Computed values

1. SbSeI (antimony selenoiodide) (space group Pnma): derived from a calculation of effective masses (r2SCAN on HSE06+D3's structure, without spin-orbit coupling) limited m*$_{DOS}$ for electrons (r2SCAN) 0.92 m0